Q: What does r2SCAN+rVV10 give for SrTa₂N₄ [Cmcm]?
A: The volume per atom is 12.4 Å^3/atom.

Task: estimate the r²SCAN result for Ba₂HgSe₂ [Cmcm].
Answer: volume per atom 36.1 Å^3/atom

Task: estimate the r2SCAN+rVV10 result for Mg₂HgTe₃ [Pnnm].
Answer: volume per atom 34.2 Å^3/atom

Q: What does GGA-PBEsol give for Sc₉Sb₃N₈ [P-3m1]?
A: The volume per atom is 13.9 Å^3/atom.